monoclinic CaBaSi<sub>2</sub>O<sub>6</sub> in C2/c, no. 15 by r2SCAN => magnetization M 0.0 μB/atom
Mn4FeSb5 in P63/mmc by r2SCAN => magnetization M 1.8 μB/atom
La3Ru in Pnma by r2SCAN => magnetization M 0.0 μB/atom
hexagonal Li<sub>3</sub>B<sub>2</sub> in P-6m2, no. 187 by r2SCAN => magnetization M 0.0 μB/atom
orthorhombic Al<sub>2</sub>Mg<sub>2</sub>Te<sub>2</sub>S<sub>3</sub> in Imm2, no. 44 by r²SCAN+rVV10 => magnetization M 0.0 μB/atom
monoclinic FeMnP<sub>2</sub> in P2<sub>1</sub>/m, no. 11 by r2SCAN => magnetization M 0.0 μB/atom
Ba2ThF8 in I4/mmm by r2SCAN => magnetization M 0.0 μB/atom
triclinic MnCoF<sub>8</sub> in P-1, no. 2 by r²SCAN+U => magnetization M 0.6 μB/atom
cubic Ba<sub>2</sub>K<sub>2</sub>S<sub>3</sub> in I2<sub>1</sub>3, no. 199 by r2SCAN => magnetization M 0.0 μB/atom
triclinic VCr<sub>2</sub>O<sub>5</sub> in P-1, no. 2 by PBE+U => magnetization M 0.9 μB/atom
monoclinic V<sub>3</sub>MnO<sub>5</sub> in P2<sub>1</sub>/m, no. 11 by r²SCAN+U => magnetization M 0.0 μB/atom
rhombohedral HfSr<sub>2</sub>GeO<sub>6</sub> in R-3, no. 148 by r2SCAN => magnetization M 0.0 μB/atom
triclinic TaMnO<sub>4</sub> in P-1, no. 2 by r²SCAN+U+rVV10 => magnetization M 0.0 μB/atom
K2Mn4GeSe3 in Amm2 by r²SCAN+rVV10 => magnetization M 0.0 μB/atom
orthorhombic Rh<sub>3</sub>O<sub>5</sub>F in Pmn2<sub>1</sub>, no. 31 by PBE => magnetization M 0.0 μB/atom
monoclinic Al<sub>2</sub>SiO<sub>2</sub>N<sub>2</sub> in P2<sub>1</sub>/m, no. 11 by PBE => magnetization M 0.0 μB/atom
RhPtBi3Sb in C2/m by r2SCAN => magnetization M 0.0 μB/atom
hexagonal Sn<sub>3</sub>Zr<sub>5</sub>C in P6<sub>3</sub>/mcm, no. 193 by r2SCAN => magnetization M 0.0 μB/atom
monoclinic Sr<sub>3</sub>Ge<sub>4</sub>O<sub>5</sub>Se<sub>6</sub> in Cm, no. 8 by r2SCAN => magnetization M 0.0 μB/atom
tetragonal Co<sub>3</sub>Mn<sub>5</sub>N in P4/mmm, no. 123 by r2SCAN => magnetization M 1.5 μB/atom
cubic KCs<sub>2</sub>SbBr<sub>6</sub> in Fm-3m, no. 225 by HSEsol => magnetization M 0.0 μB/atom
MnZrF6 in Imma by r2SCAN => magnetization M 0.0 μB/atom
orthorhombic GdAsO<sub>4</sub> in Cmcm, no. 63 by PBE => magnetization M 0.0 μB/atom
trigonal Ta<sub>2</sub>Rb<sub>2</sub>O<sub>3</sub>F<sub>6</sub> in P-3m1, no. 164 by HSE06 => magnetization M 0.0 μB/atom
orthorhombic Sn<sub>2</sub>SmLi in Cmcm, no. 63 by r2SCAN (remark: 4f moments left out) => magnetization M 0.0 μB/atom
trigonal Eu<sub>5</sub>O<sub>5</sub>Br<sub>3</sub> in P3m1, no. 156 by PBE => magnetization M 2.5 μB/atom
orthorhombic CrLi<sub>4</sub>CsTe<sub>4</sub> in Imma, no. 74 by r2SCAN => magnetization M 0.0 μB/atom